First-principles data

Sr$_2$Ga$_2$Ge$_2$O (#194)
functional: r2SCAN+rVV10
magnetic moment per atom: 0.00 Bohr magnetons per atom